Calculations on an O atom (bonded to 1 In and 2 Ga; to 1 In, 2 Ga and 1 Zn without the defect; 3.42 Å from the defect) at an O vacancy (charge 0; the missing O was bonded to 2 In and 1 Ga; nearest metals Ga at 1.2 Å, In at 1.8 Å, In at 2.6 Å, Ga at 3.3 Å and Zn at 3.6 Å) in amorphous InGaZnO4 of low density (5.53 g/cm³) with LAK on r2SCAN geometries (remark: such values missed their lab check; a learned potential made the glass) yield a ¹⁷O C_Q of 5.46 MHz.